Calculated properties

| Compound | Space group | Method | N(E_F) [per eV per atom] |
|---|---|---|---|
| Pd-Cu-Al compound Pd9CuAl2 | P4/mmm, tetragonal | r2SCAN | 0.90 |
| ordered BaMg2In0.5Ga1.5 | P-4m2, tetragonal | r2SCAN | 0.55 |
| magnesium cobalt boride (MgCo3B2) | P6/mmm, hexagonal | r2SCAN | 0.26 |
| Ba-Pd-Zn compound Ba2PdZn | R3m, rhombohedral | r2SCAN+rVV10 | 0.57 |
| ordered In0.1875Ga0.75Al0.0625 | P4/mmm, tetragonal | r2SCAN | 0.39 |
| Ca-Y-Mg compound Ca5YMg4 | Pmmm, orthorhombic | r2SCAN | 0.82 |
| Ta-Mn-Ru-Ir compound TaMnRuIr | F-43m, cubic | r2SCAN | 0.12 |
| Hf4SiN3 | P6_3/mmc, hexagonal | r2SCAN | 0.35 |
| Zr4CN3 | R-3m, rhombohedral | r2SCAN | 0.29 |
| zirconium iron phosphide (Zr2Fe12P7) | P-6, hexagonal | r2SCAN | 0.26 |
| Hf-Ta-W compound HfTaW4 | F-43m, cubic | r2SCAN | 0.41 |
| indium antimonide (In5Sb) | Cmmm, orthorhombic | r2SCAN | 0.51 |
| Ta-Ru-Zn compound TaRuZn | Cmcm, orthorhombic | r2SCAN | 0.36 |
| SrSbAs | Cmm2, orthorhombic | r2SCAN+rVV10 | 0.26 |
| Y-Sc-Zn compound YSc5Zn6 | Immm, orthorhombic | r2SCAN | 0.77 |
| scandium hafnium gallium carbide (Sc2HfGaC) | P4/mmm, tetragonal | r2SCAN | 0.36 |
| Zr-Mn-Pt compound ZrMn3Pt12 | P4/mmm, tetragonal | r2SCAN | 0.68 |
| thallium nickel oxide (Tl2Ni2O5) | P4/mmm, tetragonal | r2SCAN+U | 0.29 |
| ordered Hf0.5Zr0.5Ir2Zn | P4/mmm, tetragonal | r2SCAN | 0.074 |
| LiAcAgGe2 | I-4m2 | r2SCAN | 0.26 |
| Pd-Zn-Al compound Pd2ZnAl4 | P4/mmm, tetragonal | r2SCAN | 0.24 |
| Ba-Sr-In compound BaSr2In | Immm, orthorhombic | r2SCAN | 1.01 |
| Sc-Au-Zn compound ScAu6Zn5 | Cmmm, orthorhombic | r2SCAN | 0.30 |
| lithium silver fluoride (LiAg2F4) | Fddd, orthorhombic | r2SCAN | 0.25 |
| strontium silicide (SrSi) | Pnma, orthorhombic | r2SCAN | 0.21 |
| Pt2Zn13 | P-1 | r2SCAN | 0.21 |
| copper zinc selenide (CuZnSe2) | R3m, rhombohedral | r2SCAN | 0.46 |
| plutonium telluride (PuTe2) | P4/nmm, tetragonal | r2SCAN+rVV10 | 0.96 |
| Ti-Mo-In compound Ti6MoIn5 | C2/m, monoclinic | r2SCAN | 0.61 |
| Mg-Mo-Ru compound MgMoRu2 | Fm-3m, cubic | r2SCAN | 0.16 |
| Sc-Co-Ga compound ScCo5Ga7 | Imm2, orthorhombic | r2SCAN | 0.45 |
| Nb-W-Mo compound Nb3W3Mo2 | Immm, orthorhombic | r2SCAN | 0.46 |